Relaxed structures from a DFT study of Ga on As's site next to S on As's site in GaAs (F-43m)

They can include metastable forms and reference structures, such as a clean host or a free molecule. Learned potentials proposed many of the starting structures, and made any amorphous part.

A periodic cell (As126Ga129S, net moment 1 μB), relaxed in DD-r2SCAN (8.6% exact exchange):
256
Lattice="-11.3151 11.3151 11.3151 11.3151 -11.3151 11.3151 11.3151 11.3151 -11.3151" pbc="T T T"
Ga 11.311 8.487 -8.489
Ga 8.485 11.314 -8.486
As 7.074 7.075 -7.072
As 12.725 7.072 -7.072
As 9.902 9.902 -7.072
Ga 16.957 5.66 -5.657
Ga 8.487 8.487 -5.659
Ga 14.139 8.487 -5.658
Ga 8.486 14.14 -5.658
As 7.071 4.245 -4.24
As 4.244 7.071 -4.242
As 9.9 7.074 -4.243
As 15.554 7.073 -4.242
As 7.07 9.9 -4.246
As 7.071 15.556 -4.247
Ga 5.679 2.826 -2.807
Ga 14.139 5.646 -2.839
Ga 2.817 5.688 -2.812
Ga 8.485 5.657 -2.831
Ga 5.656 8.488 -2.83
Ga 11.313 8.488 -2.827
Ga 2.827 11.315 -2.828
Ga 8.486 11.312 -2.832
Ga 5.648 14.143 -2.841
Ga 2.835 16.972 -2.825
As 1.418 1.416 -1.416
As 7.089 1.413 -1.395
As 18.391 1.419 -1.414
As 4.239 4.249 -1.419
As 9.899 4.24 -1.416
As 15.564 4.242 -1.423
As 1.411 7.091 -1.393
As 7.07 7.072 -1.416
As 12.727 7.055 -1.432
As 4.241 9.902 -1.414
As 9.9 9.907 -1.411
As 1.413 12.73 -1.414
As 7.054 12.727 -1.435
As 4.25 15.557 -1.407
As 1.418 18.382 -1.408
Ga 0.003 0.005 -0.002
Ga 5.66 0 0.002
Ga 11.315 -0.002 0.001
Ga 2.83 2.833 -0.002
Ga 8.496 2.828 0.01
Ga 14.146 2.827 -0.004
Ga 0 5.664 0.01
Ga 5.653 5.66 -0.002
Ga 11.315 5.653 -0.006
Ga 16.97 5.656 0.004
Ga 2.828 8.501 0.014
Ga 8.487 8.485 -0.004
Ga 14.138 8.466 -0.022
Ga 5.658 11.315 -0.003
Ga 2.828 14.144 0.001
Ga 8.472 14.138 -0.037
Ga -0.004 16.971 0.002
As 1.413 -1.415 1.414
As 7.075 -1.414 1.419
As -1.414 1.413 1.416
As 4.243 1.415 1.414
As 9.909 1.414 1.421
As 15.559 1.413 1.413
As 1.415 4.244 1.417
As 7.069 4.243 1.413
As 12.733 4.243 1.411
As -1.416 7.075 1.42
As 4.242 7.076 1.417
As 9.897 7.064 1.409
As 1.412 9.91 1.423
As 7.071 9.899 1.411
As 12.74 9.871 1.382
As 4.244 12.729 1.414
As 1.411 15.556 1.415
As 4.242 18.386 1.418
Ga 5.655 -2.826 2.825
Ga 11.315 -2.823 2.831
Ga 2.83 -0.001 2.827
Ga 8.487 0.005 2.83
Ga 14.144 -0.002 2.829
Ga 0.004 2.826 2.83
Ga 5.656 2.83 2.827
Ga 11.32 2.832 2.83
Ga 16.97 2.828 2.832
Ga -2.823 5.652 2.834
Ga 2.829 5.66 2.831
Ga 8.486 5.655 2.825
Ga 14.145 5.661 2.825
Ga -0.002 8.491 2.834
Ga 5.659 8.488 2.828
Ga 11.326 8.481 2.805
Ga 2.829 11.32 2.834
Ga 8.501 11.318 2.802
Ga -0.007 14.143 2.828
Ga 5.649 14.148 2.827
Ga 2.822 16.973 2.829
As 4.244 -1.416 4.245
As 9.902 -1.41 4.244
As 15.548 -1.427 4.242
As 1.418 1.412 4.244
As 7.071 1.417 4.244
As 12.731 1.415 4.242
As 18.383 1.41 4.244
As -1.409 4.238 4.245
As 4.243 4.244 4.243
As 9.902 4.245 4.244
As 15.557 4.244 4.242
As -4.235 7.062 4.243
As 1.418 7.077 4.245
As 7.071 7.07 4.24
As 12.733 7.075 4.24
As -1.42 9.904 4.243
As 4.254 9.912 4.244
As 9.906 9.897 4.223
As 1.41 12.73 4.242
As 7.092 12.744 4.222
As -1.421 15.557 4.242
As 4.238 15.558 4.243
As 7.068 -4.238 4.259
Ga 8.49 8.484 5.65
Ga 11.327 -5.644 5.685
Ga 8.484 -2.811 5.66
Ga 14.134 -2.844 5.662
Ga 0.001 0 5.658
Ga 5.655 0.005 5.659
Ga 11.317 0.005 5.659
Ga 16.965 -0.007 5.656
Ga 2.83 2.83 5.659
Ga 8.486 2.832 5.659
Ga 14.141 2.832 5.655
Ga -5.655 5.656 5.656
Ga 0.003 5.659 5.658
Ga 5.658 5.657 5.659
Ga 11.322 5.661 5.654
Ga -2.832 8.487 5.658
Ga 2.835 8.493 5.659
Ga -0.006 11.317 5.657
Ga 5.672 11.328 5.659
Ga 11.322 11.269 5.671
Ga -2.839 14.14 5.657
Ga 2.823 14.14 5.656
Ga -0.006 16.971 5.655
As 7.079 -7.054 7.066
As 12.736 -7.052 7.095
As 9.883 -4.245 7.069
As 1.414 -1.413 7.074
As 7.069 -1.409 7.075
As 12.727 -1.416 7.07
As -1.413 1.413 7.071
As 4.241 1.416 7.076
As 9.901 1.417 7.072
As 15.55 1.412 7.065
As 1.416 4.244 7.073
As 7.069 4.244 7.076
As 12.731 4.245 7.075
As -7.068 7.067 7.075
As -1.414 7.075 7.068
As 4.246 7.074 7.073
As 9.905 7.075 7.069
As -4.246 9.901 7.071
As 1.415 9.906 7.068
As 7.083 9.906 7.066
As -7.041 12.747 7.105
As -1.42 12.726 7.074
As 4.246 12.731 7.069
As 1.409 15.551 7.065
Ga 11.326 -8.464 8.499
Ga 8.486 -5.654 8.505
Ga 5.655 -2.825 8.488
Ga 11.319 -2.829 8.487
Ga 2.827 0.001 8.493
Ga 8.486 0.006 8.488
Ga 0.003 2.826 8.487
Ga 5.651 2.831 8.496
Ga 11.315 2.832 8.488
Ga -2.828 5.658 8.478
Ga 2.832 5.655 8.49
Ga 8.487 5.66 8.485
Ga -5.656 8.487 8.486
Ga 0 8.49 8.481
Ga 5.662 8.489 8.485
Ga 11.321 8.481 8.491
Ga -8.464 11.326 8.486
Ga -2.832 11.308 8.491
Ga 2.83 11.314 8.486
Ga 8.489 11.332 8.474
Ga -0.005 14.139 8.485
Ga 5.663 14.139 8.481
As 9.898 -7.069 9.913
As 7.068 -4.24 9.905
As 4.243 -1.416 9.901
As 9.898 -1.416 9.897
As 1.412 1.415 9.907
As 7.069 1.414 9.902
As -1.417 4.247 9.89
As 4.23 4.237 9.916
As 9.897 4.244 9.902
As -4.24 7.07 9.9
As 1.416 7.08 9.891
As 7.071 7.072 9.9
As -7.069 9.898 9.907
As -1.414 9.893 9.908
As 4.245 9.9 9.9
As 9.905 9.912 9.888
As 1.414 12.728 9.899
Ga 8.485 -8.485 11.324
Ga 8.484 -2.824 11.321
Ga 0.001 0.003 11.33
Ga 5.646 0.009 11.323
Ga 11.312 0.001 11.315
Ga 2.816 2.818 11.347
Ga 8.477 2.831 11.318
Ga -5.651 5.664 11.322
Ga 0.01 5.655 11.297
Ga 5.654 5.653 11.318
Ga -8.485 8.488 11.316
Ga -2.833 8.478 11.323
Ga 2.832 8.479 11.316
Ga 8.486 8.492 11.307
Ga 5.658 11.313 11.314
As 7.071 -7.073 12.734
As 4.244 -4.243 12.725
As 7.067 -1.414 12.729
As -1.447 1.449 12.705
As 4.219 1.386 12.749
As 9.895 1.414 12.728
As -4.231 4.232 12.735
As 1.371 4.246 12.737
As 7.058 4.236 12.737
As -1.4 7.059 12.737
As 4.236 7.062 12.735
As 9.896 7.074 12.726
As 1.416 9.898 12.728
As 7.07 9.9 12.728
Ga 8.476 0.003 14.146
Ga 2.831 5.619 14.143
Ga -2.855 5.686 14.139
Ga 8.478 5.655 14.14
Ga 5.655 8.479 14.142
Ga 5.665 -2.837 14.15
Ga 2.744 -0.016 14.189
Ga 0.008 2.763 14.189
Ga 5.626 2.82 14.151
As 4.252 -1.424 15.539
As 1.402 7.051 15.541
As 7.061 1.413 15.56
Ga 1.446 1.463 15.564
As 4.23 4.229 15.59
S -1.467 4.299 15.567
Ga 2.851 -2.829 16.961
Ga 5.639 -0.002 16.974
Ga -2.837 2.835 16.977
Ga 2.791 2.782 17.01
Ga 5.655 5.653 16.965
As 1.439 -1.426 18.398
As -1.383 1.441 18.365

A periodic cell (As126Ga129S, charge -1), relaxed in DD-r2SCAN (8.6% exact exchange):
256
Lattice="-11.3151 11.3151 11.3151 11.3151 -11.3151 11.3151 11.3151 11.3151 -11.3151" pbc="T T T"
Ga 8.486 11.316 -8.488
As 7.087 7.086 -7.073
As 12.727 7.072 -7.072
As 9.907 9.907 -7.074
Ga 16.959 5.658 -5.652
Ga 8.494 8.493 -5.66
Ga 14.139 8.488 -5.656
Ga 8.486 14.14 -5.656
As 7.069 4.244 -4.24
As 4.243 7.064 -4.243
As 9.9 7.074 -4.242
As 15.553 7.073 -4.24
As 7.07 9.899 -4.244
As 7.069 15.557 -4.245
Ga 14.137 5.649 -2.834
Ga 8.483 5.654 -2.832
Ga 5.653 8.483 -2.831
Ga 11.312 8.487 -2.824
Ga 2.827 11.312 -2.829
Ga 8.486 11.31 -2.828
Ga 5.65 14.142 -2.837
Ga 2.838 16.978 -2.823
As 7.086 1.412 -1.398
As 12.729 1.413 -1.414
As 18.374 1.417 -1.398
As 4.236 4.244 -1.425
As 9.899 4.241 -1.414
As 15.561 4.244 -1.418
As 1.411 7.084 -1.398
As 7.069 7.07 -1.416
As 12.728 7.059 -1.427
As 4.242 9.9 -1.413
As 9.901 9.906 -1.409
As 1.415 12.729 -1.414
As 7.057 12.727 -1.429
As 4.253 15.557 -1.405
As 1.416 18.372 -1.398
Ga 11.315 -0.003 0.002
Ga 16.963 0.002 0.01
Ga 2.825 2.827 -0.011
Ga 8.493 2.826 0.008
Ga 14.143 2.83 0
Ga -0.004 5.66 0.006
Ga 5.648 5.655 -0.008
Ga 11.311 5.659 -0.001
Ga 16.966 5.661 0.009
Ga 2.826 8.495 0.01
Ga 8.487 8.484 -0.001
Ga 14.127 8.48 -0.007
Ga -0.002 11.315 0
Ga 5.661 11.31 0
Ga 2.831 14.143 0.002
Ga 8.484 14.125 -0.022
Ga 0.002 16.965 0.008
As 7.074 -1.416 1.418
As 18.385 -1.414 1.415
As -1.413 1.413 1.413
As 4.242 1.413 1.41
As 9.908 1.414 1.421
As 15.551 1.415 1.422
As 1.415 4.241 1.413
As 7.068 4.243 1.411
As 12.731 4.248 1.414
As -1.416 7.073 1.42
As 4.241 7.073 1.415
As 9.902 7.072 1.415
As 1.413 9.907 1.422
As 7.074 9.901 1.416
As 4.247 12.728 1.416
As 1.413 15.55 1.421
Ga 11.317 -2.83 2.834
Ga 2.83 -0.002 2.824
Ga 8.487 0.002 2.83
Ga 14.14 -0.003 2.834
Ga 0.002 2.826 2.828
Ga 5.655 2.828 2.824
Ga 11.319 2.834 2.831
Ga 16.968 2.831 2.834
Ga -2.827 5.655 2.836
Ga 2.827 5.657 2.827
Ga 8.484 5.659 2.823
Ga 14.14 5.671 2.832
Ga -0.003 8.49 2.834
Ga 5.661 8.485 2.827
Ga 11.313 8.507 2.824
Ga 2.831 11.318 2.834
Ga 8.522 11.301 2.821
Ga -0.006 14.139 2.831
Ga 5.658 14.141 2.834
Ga 2.826 16.971 2.83
Ga 0 19.803 2.824
As 4.245 -1.417 4.245
As 9.902 -1.413 4.244
As 15.547 -1.429 4.244
As 1.417 1.411 4.242
As 7.071 1.416 4.243
As 12.73 1.416 4.244
As 18.382 1.41 4.244
As -1.41 4.238 4.245
As 4.236 4.236 4.242
As 9.903 4.249 4.243
As 15.555 4.249 4.244
As -4.238 7.066 4.244
As 1.418 7.076 4.244
As 7.057 7.056 4.242
As 12.729 7.085 4.244
As -1.421 9.903 4.244
As 4.257 9.911 4.244
As 1.412 12.728 4.244
As 7.1 12.74 4.227
As -1.421 15.555 4.244
As 4.241 15.556 4.244
As 7.07 -4.242 4.26
As 9.89 9.883 4.265
Ga 8.479 8.473 5.642
Ga 11.324 -5.662 5.685
Ga 14.133 -2.852 5.661
Ga 8.485 -2.816 5.663
Ga 0.003 0.001 5.659
Ga 5.655 0.004 5.659
Ga 11.319 0.003 5.658
Ga 16.965 -0.009 5.657
Ga 2.827 2.825 5.659
Ga 8.488 2.834 5.656
Ga 14.142 2.834 5.657
Ga 5.65 5.649 5.655
Ga -5.659 5.663 5.661
Ga 0.003 5.657 5.66
Ga 11.32 5.671 5.657
Ga -2.835 8.487 5.661
Ga 2.837 8.493 5.657
Ga -0.006 11.316 5.657
Ga 5.68 11.325 5.661
Ga -2.843 14.138 5.657
Ga 2.825 14.139 5.658
Ga 8.49 14.134 5.685
Ga -0.006 16.97 5.656
As 7.078 -7.057 7.069
As 9.885 -4.25 7.069
As 1.414 -1.413 7.076
As 7.07 -1.411 7.075
As 12.727 -1.42 7.069
As -1.414 1.413 7.074
As 4.241 1.414 7.076
As 9.907 1.418 7.067
As 15.55 1.412 7.066
As 1.415 4.242 7.074
As 7.069 4.243 7.073
As 12.733 4.249 7.075
As -1.414 7.073 7.07
As 4.244 7.072 7.071
As 9.899 7.074 7.075
As -4.249 9.902 7.07
As 1.416 9.907 7.066
As 7.078 9.899 7.073
As 12.707 9.886 7.088
As -1.422 12.725 7.075
As 4.248 12.731 7.069
As 9.907 12.717 7.073
As -7.058 12.751 7.088
As 1.409 15.551 7.067
Ga 8.485 -5.657 8.506
Ga 14.118 -5.645 8.487
Ga 5.652 -2.824 8.492
Ga 11.318 -2.834 8.487
Ga 2.827 0.001 8.497
Ga 8.494 0.006 8.481
Ga 0.005 2.823 8.492
Ga 5.656 2.831 8.491
Ga 11.319 2.834 8.486
Ga -2.826 5.654 8.483
Ga 2.833 5.657 8.487
Ga 8.489 5.66 8.483
Ga -5.659 8.487 8.487
Ga 0.001 8.493 8.478
Ga 5.66 8.49 8.484
Ga 11.33 8.476 8.496
Ga -2.835 11.305 8.492
Ga 2.831 11.315 8.486
Ga 8.473 11.339 8.487
Ga -5.648 14.129 8.496
Ga -0.007 14.139 8.486
Ga 5.661 14.14 8.487
As 9.902 -7.074 9.907
As 7.067 -4.24 9.907
As 4.243 -1.415 9.905
As 9.899 -1.418 9.897
As 1.414 1.414 9.911
As 7.084 1.415 9.888
As -1.416 4.244 9.896
As 4.237 4.242 9.906
As 9.902 4.244 9.901
As -4.24 7.068 9.902
As 1.416 7.086 9.886
As 7.072 7.073 9.899
As -7.074 9.902 9.899
As -1.414 9.89 9.91
As 4.243 9.901 9.902
As 9.899 9.907 9.89
Ga 8.483 -8.483 11.321
Ga 8.482 -2.823 11.324
Ga 0.003 -0.002 11.34
Ga 5.663 0.016 11.308
Ga 2.83 2.825 11.34
Ga 8.484 2.832 11.314
Ga -5.644 5.659 11.328
Ga 0.018 5.659 11.293
Ga 5.659 5.656 11.314
Ga -8.482 8.486 11.312
Ga -2.831 8.472 11.328
Ga 2.833 8.482 11.315
Ga 8.488 8.495 11.307
Ga -5.658 11.31 11.312
As 7.07 -7.071 12.735
As 4.242 -4.237 12.73
As 1.434 -1.424 12.72
As 7.065 -1.414 12.73
As -1.431 1.444 12.721
As 4.252 1.394 12.72
As 9.895 1.412 12.729
As -4.224 4.227 12.742
As 7.071 4.241 12.73
As 1.384 4.259 12.721
As -7.071 7.069 12.733
As -1.4 7.052 12.742
As 4.242 7.069 12.731
As 9.9 7.075 12.726
As -9.9 9.901 12.725
As 1.415 9.896 12.731
Ga 8.472 0.003 14.147
Ga 5.636 2.83 14.139
Ga 2.842 5.621 14.136
Ga 8.484 5.659 14.138
Ga -5.657 8.485 14.142
Ga 5.658 8.482 14.142
Ga 5.652 -2.824 14.162
Ga 2.757 0.071 14.18
Ga 0.085 2.743 14.183
Ga -2.842 5.669 14.156
As 4.233 -1.405 15.532
As 1.402 7.042 15.542
Ga 1.414 1.413 15.608
As 7.057 1.414 15.559
S -1.461 4.289 15.578
As 4.26 4.253 15.58
Ga 0.046 0.024 16.926
Ga 2.804 2.782 16.926
Ga 2.83 -2.8 16.973
Ga 5.628 -0.002 16.973
Ga 5.669 5.664 16.957
As 4.241 -4.239 18.385
As 1.426 4.236 18.388
Ga 2.831 -0.003 19.775
Ga -0.004 2.832 19.791
As 1.415 1.413 21.205
Ga 0.001 0.003 22.619

A periodic cell (As126Ga129S, charge +1, net moment 2 μB), relaxed in r2SCAN:
256
Lattice="-11.3357 11.3357 11.3357 11.3357 -11.3357 11.3357 11.3357 11.3357 -11.3357" pbc="T T T"
Ga 11.325 11.336 -11.326
As 12.748 9.92 -9.915
Ga 11.33 8.505 -8.498
As 12.748 7.088 -7.083
As 9.913 9.922 -7.081
As 7.084 12.774 -7.037
Ga 11.325 5.677 -5.667
Ga 8.475 8.524 -5.67
Ga 14.167 8.502 -5.668
As 12.747 4.257 -4.252
As 9.902 7.098 -4.255
As 12.751 9.917 -4.251
As 7.08 15.582 -4.259
As 7.086 4.248 -4.249
As 4.261 7.078 -4.247
As 7.084 9.965 -4.229
S 4.246 12.818 -4.185
Ga 5.669 2.832 -2.833
Ga 11.334 2.838 -2.836
Ga 17.005 2.835 -2.835
Ga 2.831 5.658 -2.828
Ga 8.5 5.67 -2.836
Ga 14.165 5.671 -2.836
Ga 5.686 8.508 -2.846
Ga 11.332 8.502 -2.836
Ga 2.824 11.334 -2.812
Ga 8.528 11.337 -2.822
Ga 5.684 14.212 -2.791
Ga 2.834 17.023 -2.829
As 1.411 1.415 -1.41
As 7.088 1.418 -1.412
As 18.422 1.418 -1.419
As 4.254 4.247 -1.413
As 9.919 4.252 -1.416
As 15.59 4.255 -1.421
As 1.421 7.087 -1.418
As 7.085 7.086 -1.416
As 12.751 7.085 -1.417
As 4.271 9.932 -1.429
As 9.93 9.918 -1.404
As 7.079 12.744 -1.421
As 1.422 12.772 -1.419
As 4.234 15.597 -1.406
As 1.412 18.426 -1.412
Ga 5.668 0.002 0.003
Ga 2.83 2.831 0.003
Ga 8.505 2.837 0.004
Ga 14.167 2.84 -0.009
Ga 19.836 2.831 0.003
Ga -0.002 5.667 0.003
Ga 5.668 5.67 -0.001
Ga 11.334 5.67 0
Ga 2.831 8.513 -0.007
Ga 8.503 8.502 0
Ga 14.168 8.497 0.005
Ga 0.005 11.331 -0.001
Ga 5.669 11.342 0.015
Ga 2.833 14.174 0.02
Ga -0.003 17.006 0.003
As 7.085 -1.416 1.418
As 18.405 -1.425 1.429
As 4.25 1.417 1.419
As 9.928 1.416 1.426
As 15.597 1.42 1.411
As 21.237 1.413 1.431
As 12.757 4.249 1.42
As 1.415 4.251 1.417
As 7.085 4.252 1.419
As -1.416 7.087 1.417
As 4.251 7.093 1.409
As 9.919 7.085 1.419
As 15.586 7.077 1.426
As 1.419 9.921 1.418
As 7.085 9.917 1.419
As 9.91 12.75 1.411
As -1.412 12.753 1.413
As 4.25 12.755 1.426
As 1.412 15.591 1.423
As 7.082 15.587 1.421
As -1.422 18.423 1.42
Ga 5.668 -2.834 2.835
Ga 2.831 0 2.835
Ga 8.5 0.001 2.836
Ga 14.146 -0.007 2.775
Ga -0.004 2.831 2.835
Ga 5.665 2.835 2.834
Ga 11.342 2.842 2.84
Ga 17.022 2.821 2.841
Ga -2.833 5.668 2.835
Ga 2.832 5.672 2.83
Ga 8.501 5.67 2.832
Ga 14.167 5.66 2.846
Ga 0 8.502 2.836
Ga 5.666 8.502 2.835
Ga 11.335 8.503 2.835
Ga -2.831 11.334 2.833
Ga 2.832 11.336 2.841
Ga 8.501 11.336 2.836
Ga -0.002 14.17 2.837
Ga 5.668 14.173 2.842
Ga 2.833 17.007 2.84
Ga 19.81 -0.002 2.857
As 18.405 -4.24 4.244
As 4.249 -1.419 4.249
As 9.919 -1.419 4.25
As 1.416 1.417 4.25
As 4.249 4.254 4.247
As -4.25 7.086 4.25
As -4.248 12.752 4.249
As 7.085 -4.25 4.253
Ga 15.584 -1.387 4.28
As 7.082 1.417 4.25
As 12.775 1.397 4.265
As 15.607 4.239 4.265
As -1.406 4.264 4.25
As 9.918 4.25 4.256
As 1.421 7.09 4.25
As 7.085 7.084 4.252
As 12.755 7.086 4.254
As -1.416 9.919 4.251
As 4.251 9.919 4.253
As 9.919 9.919 4.252
As 1.415 12.754 4.255
As 7.082 12.75 4.253
As -1.421 15.589 4.253
As 4.249 15.589 4.255
Ga 5.668 -5.666 5.67
Ga 14.147 -2.893 5.66
Ga 8.5 -2.833 5.67
Ga 0 0 5.668
Ga 5.665 -0.003 5.665
Ga 11.324 0 5.669
Ga 16.941 0.007 5.675
Ga -2.807 2.845 5.669
Ga 2.833 2.834 5.664
Ga 8.495 2.834 5.667
Ga 14.16 2.855 5.667
Ga -5.666 5.682 5.674
Ga 0.008 5.674 5.669
Ga 5.666 5.668 5.666
Ga 11.34 5.666 5.664
Ga -2.835 8.504 5.668
Ga 2.835 8.503 5.67
Ga 8.504 8.5 5.667
Ga -5.668 11.338 5.667
Ga -0.001 11.335 5.67
Ga 5.668 11.335 5.671
Ga -2.834 14.169 5.668
Ga 2.831 14.173 5.67
Ga 8.497 14.165 5.672
Ga -5.661 16.999 5.661
As 7.088 -7.08 7.086
As 4.25 -4.25 7.085
As 9.928 -4.242 7.084
As 7.083 -1.418 7.085
As 12.775 -1.403 7.064
As -1.407 1.422 7.09
As 4.248 1.411 7.079
As 9.913 1.417 7.086
As 12.758 4.248 7.104
As 1.419 4.251 7.081
As 7.082 4.251 7.084
As -7.086 7.094 7.087
As -1.425 7.079 7.083
As 4.252 7.085 7.084
As 9.924 7.081 7.086
As -4.253 9.92 7.083
As 1.414 9.916 7.085
As 7.087 9.917 7.085
As -7.086 12.752 7.087
As -1.417 12.753 7.085
As 4.25 12.754 7.085
Ga 11.334 -8.505 8.506
Ga 8.505 -5.664 8.506
Ga 5.665 -2.834 8.504
Ga 11.342 -2.828 8.51
Ga 2.834 -0.004 8.502
Ga 8.495 -0.001 8.503
Ga 0.009 2.836 8.504
Ga 5.666 2.824 8.493
Ga 11.32 2.835 8.504
Ga -2.839 5.666 8.511
Ga 2.835 5.665 8.497
Ga 8.499 5.668 8.499
Ga -5.668 8.51 8.506
Ga -0.006 8.497 8.498
Ga 5.668 8.501 8.5
Ga 11.333 8.504 8.503
Ga -8.504 11.338 8.506
Ga -2.839 11.339 8.498
Ga 2.835 11.333 8.5
Ga 8.502 11.335 8.501
As 9.919 -7.084 9.92
As 7.085 -4.25 9.92
As 4.249 -1.421 9.923
As 9.918 -1.413 9.919
As 1.419 1.413 9.919
As 7.082 1.416 9.919
As -1.417 4.249 9.917
As 4.248 4.237 9.905
As 9.914 4.254 9.922
As -4.254 7.088 9.92
As 1.411 7.078 9.909
As 7.083 7.084 9.918
As -7.086 9.922 9.922
As -1.427 9.915 9.91
As 4.25 9.917 9.917
As 9.915 9.92 9.921
As 1.418 12.752 9.916
Ga 5.668 -5.669 11.338
Ga 8.501 -2.836 11.338
Ga 0.007 0.001 11.343
Ga 5.666 -0.002 11.336
Ga -2.839 2.843 11.335
Ga 2.835 2.829 11.333
Ga 8.5 2.831 11.337
Ga 5.669 5.645 11.314
Ga -5.662 5.675 11.344
Ga -0.001 5.667 11.335
Ga -8.503 8.507 11.34
Ga -2.836 8.503 11.337
Ga 2.832 8.488 11.322
Ga 8.496 8.501 11.338
Ga -0.015 11.34 11.317
Ga 5.674 11.328 11.332
As 1.411 4.24 12.746
As -1.422 7.081 12.75
As 4.246 7.053 12.722
As 1.398 9.905 12.727
As 7.085 -7.085 12.754
As 1.421 -1.418 12.758
As 7.085 -1.417 12.753
As 4.252 1.416 12.753
As 7.084 4.25 12.752
As -7.088 7.086 12.754
Ga 5.666 -2.834 14.171
Ga 2.835 0.002 14.171
Ga -0.006 2.83 14.165
Ga 5.668 2.832 14.169
Ga -2.836 5.669 14.172
Ga 2.832 5.653 14.156
Ga 8.496 5.67 14.169
Ga -0.007 8.497 14.165
Ga 5.6 8.488 14.157
As 4.251 -1.415 15.588
As 1.414 1.417 15.585
As -1.427 4.241 15.583
As 4.25 4.249 15.585
As 1.398 7.058 15.574
Ga 2.832 -2.827 17.005
Ga -0.001 0.001 17.003
Ga 2.835 2.831 17.001
Ga -0.015 5.648 17.008
As 1.415 -1.414 18.423
As -1.417 1.417 18.421
As 1.418 4.248 18.421
